{"compound": "amorphous Ga-Zn mixed oxide with a molar Ga-to-Zn ratio of 2:1", "system": "O atom (bonded to 2 Ga and 1 Zn; 3.51 Å from the defect) at an O vacancy (charge 0; the missing O was bonded to 3 Ga; nearest metals Ga at 1.6 Å, Ga at 1.7 Å, Zn at 3.4 Å, Zn at 3.4 Å and Ga at 3.5 Å)", "method": "LAK on r2SCAN geometries", "remark": "such values missed their lab check; a learned potential made the glass; includes a lasting rearrangement of the glass", "quadrupole coupling C_Q of ¹⁷O [MHz]": 5.28}
{"compound": "amorphous Ga-Zn oxide (Ga:Zn = 5:1)", "system": "O atom (bonded to 3 Ga at 1.86 to 1.92 Å) (the lower in coupling of 2 such), defect-free, quenched sample 3", "method": "LAK on r2SCAN geometries", "remark": "such values missed their lab check; a learned potential made the glass", "quadrupole coupling C_Q of ¹⁷O [MHz]": 3.97}
{"compound": "amorphous phase of In-Ga-Zn-O with 2:3:1 cation stoichiometry", "system": "O atom (bonded to 2 In and 2 Ga; 3.81 Å from the defect) at interstitial H (charge -1; as a hydroxyl; nearest metals Ga at 2.3 Å, Ga at 2.3 Å, Ga at 2.7 Å, In at 2.8 Å and In at 2.9 Å)", "method": "LAK on r2SCAN geometries", "remark": "such values missed their lab check; a learned potential made the glass; metals trap two of the electrons, and in HSE06 such forms are almost never as stable as charge +1", "quadrupole coupling C_Q of ¹⁷O [MHz]": 3.36}
{"compound": "amorphous In-Ga mixed oxide with a molar In-to-Ga ratio of 2:1", "system": "O atom (bonded to 2 In and 1 Ga; 3.19 Å from the defect) at an O vacancy (charge 0; the missing O was bonded to 1 In and 2 Ga; nearest metals In at 1.8 Å, Ga at 1.8 Å, Ga at 2.7 Å, Ga at 3.0 Å and In at 3.6 Å)", "method": "HSE06 on r2SCAN geometries", "remark": "such values missed their lab check; a learned potential made the glass; the structure isn't a minimum in HSE06; it may ionize in a larger cell; the sign means little, as η is near 1", "quadrupole coupling C_Q of ¹⁷O [MHz]": 5.07}
{"compound": "amorphous In-Ga mixed oxide with a molar In-to-Ga ratio of 3:1", "system": "O atom (bonded to 3 In and 1 Ga; 2.98 Å from the defect) at an O vacancy holding one H (charge -1; as H on metal; the missing O was bonded to 2 In and 2 Ga; nearest metals Ga at 1.8 Å, In at 2.3 Å, In at 2.6 Å, Ga at 3.4 Å and Ga at 3.5 Å)", "method": "r²SCAN", "remark": "such values missed their lab check; a learned potential made the glass; the structure isn't a minimum in HSE06; it may ionize in a larger cell; metals trap two of the electrons, and in HSE06 such forms are almost never as stable as charge +1; includes a lasting rearrangement of the glass", "quadrupole coupling C_Q of ¹⁷O [MHz]": -3.22, "field-gradient asymmetry η": 0.83}
{"compound": "amorphous In-Zn mixed oxide with a molar In-to-Zn ratio of 2:1", "system": "O atom (bonded to 2 In and 2 Zn; 3.10 Å from the defect) at an O vacancy holding one H (charge -1; as H on metal; the missing O was bonded to 3 In; nearest metals In at 1.8 Å, In at 2.0 Å, In at 3.0 Å, In at 3.5 Å and Zn at 3.5 Å)", "method": "LAK on r2SCAN geometries", "remark": "such values missed their lab check; a learned potential made the glass; it may ionize in a larger cell; metals trap two of the electrons, and in HSE06 such forms are almost never as stable as charge +1; includes a lasting rearrangement of the glass", "quadrupole coupling C_Q of ¹⁷O [MHz]": -2.19}
{"compound": "amorphous In-Zn mixed oxide with a molar In-to-Zn ratio of 1:5", "system": "O atom (bonded to 1 In and 3 Zn; 2.62 Å from the defect) (the higher in coupling of 2 such) at an O vacancy with one H 2.7 Å away (charge -1; as H on metal; the missing O was bonded to 4 Zn; the metals nearest to the vacant site are Zn at 1.6 Å, Zn at 1.7 Å, Zn at 1.7 Å, Zn at 2.8 Å and Zn at 3.1 Å)", "method": "r²SCAN", "remark": "such values missed their lab check; a learned potential made the glass; metals trap two of the electrons, and in HSE06 such forms are almost never as stable as charge +1", "quadrupole coupling C_Q of ¹⁷O [MHz]": 3.99, "field-gradient asymmetry η": 0.78}
{"compound": "amorphous In-Zn oxide (In:Zn = 5:1)", "system": "O atom (bonded to 1 In and 2 Zn; 3.92 Å from the defect) at an O vacancy holding two H (charge +2; as one H on metal and a hydroxyl; the missing O was bonded to 3 In; nearest metals In at 1.9 Å, In at 2.2 Å, In at 2.7 Å, In at 3.1 Å and In at 3.3 Å)", "method": "HSE06 on r2SCAN geometries", "remark": "such values missed their lab check; a learned potential made the glass", "quadrupole coupling C_Q of ¹⁷O [MHz]": 4.30}
{"compound": "amorphous In-Ga-Zn oxide (In:Ga:Zn = 1:3:6)", "system": "O atom (bonded to 1 Ga and 3 Zn; 3.62 Å from the defect) at an O vacancy holding one H (charge -1; as H on metal; the missing O was bonded to 1 In, 1 Ga and 2 Zn; nearest metals Zn at 1.6 Å, Zn at 1.8 Å, Ga at 2.2 Å, In at 2.3 Å and Zn at 2.6 Å)", "method": "r²SCAN", "remark": "such values missed their lab check; a learned potential made the glass; it may ionize in a larger cell; metals trap two of the electrons, and in HSE06 such forms are almost never as stable as charge +1", "quadrupole coupling C_Q of ¹⁷O [MHz]": 1.79, "field-gradient asymmetry η": 0.81}
{"compound": "amorphous Ga-Zn mixed oxide with a molar Ga-to-Zn ratio of 1:1", "system": "O atom (bonded to 1 Ga and 3 Zn; 3.00 Å from the defect) at interstitial H (charge +1; as a hydroxyl; nearest metals Ga at 2.4 Å, Zn at 2.4 Å, Ga at 2.7 Å, Ga at 2.7 Å and Zn at 2.9 Å)", "method": "r²SCAN", "remark": "such values missed their lab check; a learned potential made the glass; includes a lasting rearrangement of the glass", "quadrupole coupling C_Q of ¹⁷O [MHz]": 1.58, "field-gradient asymmetry η": 0.62}
{"compound": "amorphous phase of In-Ga-Zn-O with 1:2:1 cation stoichiometry", "system": "O atom (bonded to 2 In and 2 Ga; 3.37 Å from the defect) at interstitial H (charge +1; as a hydroxyl; nearest metals Zn at 2.2 Å, Zn at 2.6 Å, Ga at 2.7 Å, Ga at 2.8 Å and In at 2.9 Å)", "method": "r²SCAN", "remark": "such values missed their lab check; a learned potential made the glass", "quadrupole coupling C_Q of ¹⁷O [MHz]": -2.68, "field-gradient asymmetry η": 0.52}
{"compound": "amorphous phase of In-Ga-Zn-O with 1:4:1 cation stoichiometry", "system": "O atom (bonded to 3 Ga; 2.46 Å from the defect) at an O vacancy holding one H (charge -1; as H on metal; the missing O was bonded to 1 In and 3 Ga; nearest metals Ga at 1.8 Å, Ga at 2.0 Å, In at 2.5 Å, Ga at 2.5 Å and Ga at 3.1 Å)", "method": "LAK on r2SCAN geometries", "remark": "such values missed their lab check; a learned potential made the glass; metals trap two of the electrons, and in HSE06 such forms are almost never as stable as charge +1", "quadrupole coupling C_Q of ¹⁷O [MHz]": 4.38}